Calculated properties

We ran DFT (PBEsol) on monoclinic BiMnCa2O6(010) (C2/m) (5.6-Å-thick slab) (remark: not the ground state) and found that its net magnetic moment is 0.20 μB/atom.